| compound | space group | system | method | remark | energy of substitution [eV] |
|---|---|---|---|---|---|
| W3VS7Se | P3m1 | Sb substituting for Se, 1 in 4 | MACE-MPA-0 (machine-learned potential) | doubtful: it includes the strain energy of another functional's geometry | 1.3 |
| ScZrN2 | R-3m | point defect As(N), 1 of 14 replaced | SevenNet-0 (machine-learned potential) | - | 4.0 |
| 2H-ScCuO2 | P63/mmc | Y substituting for Sc, 1 in 8 | r2SCAN+SOC | doubtful: it includes the strain energy of another functional's geometry | 0.4 |
| indium monophosphide | - | point defect Fe(In), 1 of 16 replaced | HSE06 | doubtful: it includes the strain energy of another functional's geometry | 1.0 |
| In3AlAsSb3 | P3m1 | point defect S(As), 1 of 4 replaced | rev-vdW-DF2 | doubtful: it includes the strain energy of another functional's geometry | -0.3 |
| palmierite-type barium orthovanadate | - | point defect Ge(V), 1 of 8 replaced | r2SCAN | - | 5.9 |
| ZrTiSe3Te | P3m1 | point defect Hf(Ti), 1 of 4 replaced | LDA | doubtful: it includes the strain energy of another functional's geometry | -0.4 |
| Yb2CN2O2 | P-3m1 | point defect S(N), 1 of 8 replaced | r2SCAN+SOC | doubtful: it includes the strain energy of another functional's geometry | 0.4 |